First-principles data

Within LDA, rhombohedral Ti2VNi3 (No. 166) (+1% uniaxial strain along [1-100]) is found to have a computed band gap of 0.00 eV.
Within OFR2, orthorhombic PtCuPTe2 (No. 36) (+2% biaxial strain in the (100) plane) is found to have a density of states within about 0.2 eV of the Fermi level of 0.274 states/eV per atom.